Calculated properties

1. interstitial H near the HfO2/Ga-terminated GaAs(001) interface, 4.4 Å into the amorphous HfO2 from interface 2, the lower cation-terminated (001) face of GaAs against HfO2, bonded to 1 O at charge +1, bonded to 2 Hf at charge -1: HISS (remark: one site in one model; shallow levels aren't counted; includes a wider rearrangement of the stack) stable charge across the gap of GaAs 1 e
2. gas-phase reaction of Al(CH3CH(CH3)O)(CH3)2 with HBr to form Al(CH3CH(CH3)O)(CH3)Br and CH4: transition-state theory with Eckart tunneling on r2SCAN-D4//ωB97X-D3(BJ) (remark: the same calculation in ωB97M-V missed its lab check on rates) log10 of the rate constant in cm³ molecule⁻¹ s⁻¹ (100 °C, high-pressure limit) -12.8, log10 of the rate constant in cm³ molecule⁻¹ s⁻¹ (200 °C, high-pressure limit) -12.9, log10 of the rate constant in cm³ molecule⁻¹ s⁻¹ (300 °C, high-pressure limit) -13.0, log10 of the rate constant in cm³ molecule⁻¹ s⁻¹ (400 °C, high-pressure limit) -13.1
3. an Al vacancy near the interface of pseudomorphic Al0.25Ga0.75N on GaN(0001), 6.1 Å into the Al0.25Ga0.75N from interface 2, the N face, (000-1), of GaN against Al0.25Ga0.75N, at a site bonded to 4 N: HISS (remark: one site in one model; a metastable level in HSE06; the defect moves or rebonds away from this site; a broken-symmetry spin state; the same calculation in HSE06 missed its lab check) transition level above valence band of GaN (+2/+1) 0.37 eV
4. α-cristobalite SiO2(101) with 2.4 OSiMe3 and 2.4 OH per nm², C atom (bonded to 3 H and Al; one of 2 alike) of intact adsorbed AlHMe2, coverage 0.61 per nm²: r2SCAN+rVV10 (remark: one of several forms of this termination) shortest bond length C-H 1.09 Å, longest bond length C-H 1.10 Å, bond length C-Al 1.97 Å, height above the adsorbate-free surface's top heavy atom -0.7 Å
5. amorphous In-Ga-O with In:Ga = 1:2, O atom (bonded to 1 In and 2 Ga at 1.86 to 2.11 Å), non-defective cell, melt-quench realization 6: DFT (r2SCAN) (remark: such values missed their lab check; a learned potential made the glass) quadrupole coupling C_Q of ¹⁷O 5.40 MHz, field-gradient asymmetry η 0.68
6. amorphous In-Ga-Zn oxide (In:Ga:Zn = 3:2:1), O atom (bonded to 2 In and 1 Ga; 3.06 Å from the defect) at interstitial H (charge -1; as H on metal; nearest metals In at 1.8 Å, Ga at 2.4 Å, Ga at 2.9 Å, In at 2.9 Å and Zn at 3.0 Å): DFT (r2SCAN) (remark: such values missed their lab check; a learned potential made the glass; usually not the lowest form at this charge) quadrupole coupling C_Q of ¹⁷O 4.73 MHz, field-gradient asymmetry η 0.37
7. Ge dangling bond (backed by three O) with added O near the interface of GeO2 on Ge(001), 3.6 Å deep in a-GeO2, measured from interface 2: hybrid DFT (HSE06) (remark: one site in one model; shallow levels aren't counted; a lower structure may be missing; the passivant also bonds to other atoms; its rebonding leaves an atom further out short of a bond) stable charge with the Fermi level at the VBM of Ge 1 e, stable charge with the Fermi level at the CBM of Ge -1 e
8. the reaction AlH3(N(CH3)3)* → AlH2(N(CH3)3)* + H* on Ir(111) precovered with 3.1 acac per nm², 1.61 nm² cell, acac: acetylacetonate: RPBE//rev-vdW-DF2 (remark: a bond is so stretched that an adsorbate may be little more than its pieces; the layer rearranges into a higher form than its reference, and a lower one may exist; an adsorbed state may be short-lived; it may split as it lands; the layer has a lower arrangement that the search missed; the search may have missed a lower arrangement of the layer) activation barrier from the adsorbed reactant 0.24 eV